Simulation summary

an isolated pair of neutral Li and Hg atoms, lowest electronic state found, relative to the separate atoms
functional: scalar-relativistic PBE0
remark: not checked against measurements
interaction energy (0.4 Å apart): 765.4 eV
interaction energy (0.45 Å apart): 551.6 eV
interaction energy (0.5 Å apart): 406.6 eV
interaction energy (0.6 Å apart): 234.7 eV
interaction energy (0.7 Å apart): 143.8 eV
interaction energy (0.8 Å apart): 91.33 eV

pair of neutral Mn and Bi atoms in vacuum, lowest state found, referenced to the free atoms
functional: scalar-relativistic PBE0
remark: not checked against measurements; lacks spin-orbit coupling, which matters here
interaction energy (1 Å apart): 198.8 eV
interaction energy (1.1 Å apart): 131.7 eV
interaction energy (1.2 Å apart): 87.59 eV
interaction energy (1.3 Å apart): 58.18 eV
interaction energy (1.4 Å apart): 38.64 eV
interaction energy (1.5 Å apart): 25.40 eV

pair of neutral Ga and Sb atoms in vacuum, lowest state found, referenced to the free atoms
functional: scalar-relativistic Hartree-Fock
remark: not checked against measurements
interaction energy (2.2 Å apart): 0.623 eV
interaction energy (2.4 Å apart): -0.072 eV

pair of neutral Te and Ta atoms in vacuum, lowest state found, referenced to the free atoms
functional: scalar-relativistic ωB97M-V
remark: not checked against measurements
interaction energy (0.4 Å apart): 8278.5 eV
interaction energy (0.45 Å apart): 5708.8 eV
interaction energy (0.5 Å apart): 4065.7 eV
interaction energy (0.6 Å apart): 2215.1 eV
interaction energy (0.7 Å apart): 1266.6 eV
interaction energy (0.8 Å apart): 747.3 eV

an isolated pair of neutral H and C atoms, lowest electronic state found, relative to the separate atoms
functional: scalar-relativistic CCSD(T)
remark: not checked against measurements
interaction energy (0.25 Å apart): 128.9 eV
interaction energy (0.3 Å apart): 89.74 eV
interaction energy (0.35 Å apart): 63.22 eV
interaction energy (0.4 Å apart): 44.62 eV
interaction energy (0.45 Å apart): 31.32 eV
interaction energy (0.5 Å apart): 21.68 eV

an isolated pair of neutral Cl and Cr atoms, lowest electronic state found, relative to the separate atoms
functional: scalar-relativistic MP2
remark: not checked against measurements; less sure, as one determinant describes the pair poorly
interaction energy (2 Å apart): -3.009 eV

pair of neutral Ar and Ni atoms in vacuum, lowest state found, referenced to the free atoms
functional: scalar-relativistic CCSD(T)
remark: not checked against measurements
interaction energy (2 Å apart): 1.082 eV
interaction energy (2.2 Å apart): 0.475 eV

an isolated pair of neutral Zn and Ba atoms, lowest electronic state found, relative to the separate atoms
functional: scalar-relativistic Hartree-Fock
remark: not checked against measurements
interaction energy (1.3 Å apart): 54.77 eV
interaction energy (1.4 Å apart): 38.54 eV
interaction energy (1.5 Å apart): 27.57 eV
interaction energy (1.6 Å apart): 20.05 eV
interaction energy (1.8 Å apart): 11.18 eV
interaction energy (2 Å apart): 6.669 eV

pair of neutral I and Hg atoms in vacuum, lowest state found, referenced to the free atoms
functional: scalar-relativistic LDA
remark: not checked against measurements
interaction energy (2.6 Å apart): -1.094 eV

an isolated pair of neutral Cu and Hf atoms, lowest electronic state found, relative to the separate atoms
functional: scalar-relativistic ωB97M-V
remark: not checked against measurements
interaction energy (0.8 Å apart): 403.8 eV
interaction energy (0.9 Å apart): 235.9 eV

pair of neutral Ne and Pd atoms in vacuum, lowest state found, referenced to the free atoms
functional: scalar-relativistic MP2
remark: not checked against measurements
interaction energy (2 Å apart): 0.728 eV
interaction energy (2.2 Å apart): 0.330 eV
interaction energy (2.4 Å apart): 0.153 eV
interaction energy (2.6 Å apart): 0.070 eV

pair of neutral F and Ta atoms in vacuum, lowest state found, referenced to the free atoms
functional: scalar-relativistic MP2
remark: not checked against measurements
interaction energy (0.2 Å apart): 10257.6 eV
interaction energy (0.25 Å apart): 6282.0 eV
interaction energy (0.3 Å apart): 4060.9 eV
interaction energy (0.35 Å apart): 2692.6 eV
interaction energy (0.4 Å apart): 1846.2 eV
interaction energy (0.45 Å apart): 1307.2 eV

pair of neutral Se and Rb atoms in vacuum, lowest state found, referenced to the free atoms
functional: scalar-relativistic PBE0
remark: not checked against measurements
interaction energy (2.2 Å apart): -0.163 eV
interaction energy (2.4 Å apart): -1.433 eV

pair of neutral S and Hf atoms in vacuum, lowest state found, referenced to the free atoms
functional: scalar-relativistic Hartree-Fock
remark: not checked against measurements
interaction energy (0.25 Å apart): 10670.2 eV
interaction energy (0.3 Å apart): 6780.3 eV
interaction energy (0.35 Å apart): 4530.7 eV
interaction energy (0.4 Å apart): 3143.1 eV
interaction energy (0.45 Å apart): 2227.3 eV
interaction energy (0.5 Å apart): 1597.7 eV

pair of neutral Na and Ca atoms in vacuum, lowest state found, referenced to the free atoms
functional: scalar-relativistic CCSD(T)
remark: not checked against measurements
interaction energy (2.6 Å apart): 0.773 eV
interaction energy (2.8 Å apart): 0.368 eV
interaction energy (3 Å apart): 0.109 eV
interaction energy (3.25 Å apart): -0.067 eV

pair of neutral H and O atoms in vacuum, lowest state found, referenced to the free atoms
functional: scalar-relativistic r2SCAN
remark: not checked against measurements
interaction energy (0.25 Å apart): 146.9 eV
interaction energy (0.3 Å apart): 96.02 eV
interaction energy (0.35 Å apart): 63.16 eV
interaction energy (0.4 Å apart): 41.33 eV
interaction energy (0.45 Å apart): 26.55 eV
interaction energy (0.5 Å apart): 16.42 eV